a-SiO$_2$ with an OH site density of 4.1 sites/nm², reaction [C2H3O2]* + Ti(NMe2)4 → NMe2* + [C2H3O2]Ti(NMe2)3 (Ti(NMe2)4 = tetrakis(dimethylamido)titanium) at a full inhibitor layer of acetic acid (bound by AcOH + OH* → C2H3O2* + H2O; 3.4 per nm²), 1.45 nm² cell, gas at 10 Pa by transition-state theory on ωB97M-V//r2SCAN+rVV10 (remark: not checked against measurements; from a constrained structure, not a true saddle; one patch of a glass that a learned potential made; the slab has a lower form; with estimated vibrations) => Arrhenius E$_a$ of the reaction from the adsorbed state at 250 °C 0.68 eV, log10 of the surface reaction rate constant relative to the adsorbed state, k in s⁻¹, T = 250 °C 1.8, log10(k$_{rev}$/s⁻¹) at 250 °C 10.9, log10 of the reactive sticking probability at 250 °C -10.2
monoclinic HfO$_2$, point defect As$_{Hf}$, in its lowest form at each charge by DFT-r2SCAN (remark: not checked against measurements) => min eig(P$_{ij}$), elastic dipole tensor, q = -1, E$_F$ − E$_{VBM}$ = 0 (positive for expansion) 3.7 eV, middle of the three eigenvalues of the elastic dipole P, charge state q = -1, Fermi level pinned at the VBM, P > 0 for expansion 7.7 eV, P$_{max}$(q = -1, E$_F$ = E$_{VBM}$), largest eigenvalue of the elastic dipole tensor (positive = expansion) 12.1 eV
ligand-exchange pathway from RhCl₃ + Si₂H₆ to RhHCl₂ + SiH₃SiH₂Cl in the gas phase by ωB97X-D3(BJ) (remark: a ground state's spin is unsure) => S(products) − S(reactants) at 298 K and 1 bar 32.3 J/(mol K), ΔZPE of reaction -1.1 kJ mol⁻¹
antipolar orthorhombic (Pbca) Hf$_{0.5}$Zr$_{0.5}$O$_2$ doped with 6.25 cat.% Ga, charge-compensated by oxygen vacancies on 1.56% of the O sites, clamped to the polar phase's (001) plane at +1% biaxial strain, in its own lowest orientation, one quasi-random Hf15Zr15Ga2O63 cell by r2SCAN+rVV10 (remark: not checked against measurements) => energy relative to the polar o-phase (Pca2_1) film -4.6 meV per formula unit
Si(100)-(2×1), with one H on each dimer atom, etch step (*Si)2(*SiH)GeF + HF(g) + H2O(g) → (*Si)(*SiH)GeF2 + *SiH + H2O(g) (HF breaking the Ge-Si back bond, with H2O as the proton's relay; Ge in place of the reacting Si atom), 1.18 nm² cell by r2SCAN+rVV10 => Ge-F separation at the saddle point (bond formed in the reaction) 1.82 angstrom, O-H separation at the saddle point (bond formed in the reaction) 1.00 angstrom, Si-H separation at the saddle point (bond formed in the reaction) 1.83 angstrom, r(F-H) at the TS, bond broken 1.52 angstrom, r(O-H) at the TS, bond broken 1.21 angstrom, r(Ge-Si) at the TS, bond broken 3.05 angstrom
missing O atom with H added, near the boundary of amorphous Al$_2$O$_3$ on amorphous InGa$_3$Zn$_2$O$_8$, 0.8 Å into the amorphous InGa3Zn2O8 from interface 2 by DFT-HSE06 (remark: one site in one model; the passivant doesn't stay bonded at the defect) => spin-only total magnetic moment of the supercell, charge state +3 0.00 Bohr magnetons, distance from the H atom to its nearest bonded neighbor, O, in the +3 charge state 0.979 angstrom, IAO charge of the H atom, charge state +3 0.39 e
vacuum-separated Hf$_{0.5}$Zr$_{0.5}$O$_2$ (010) slab containing 6 cation layers and constructed from the monoclinic structure (space group P21/c), Hf and Zr in alternate planes, with 2 HF taken up on each face per 27 Å² cell by r2SCAN+rVV10 (remark: not checked against measurements) => mean bond length in cation plane 1 from each surface, averaged over both sides 2.109 angstrom, mean bond length in cation plane 2 from each surface, averaged over both sides 2.136 angstrom, mean bond length in cation plane 3 from each surface, averaged over both sides 2.134 angstrom
process e⁻ + Ta(NH$_2$)$_4$ → Ta(NH$_2$)$_3$ + NH$_2$⁻ (dissociative attachment, gas phase) by B2GP-PLYP-D3(BJ)//ωB97X-D3(BJ) (remark: not checked against measurements) => thermochemical reaction threshold ΔE(0 K) 3.29 eV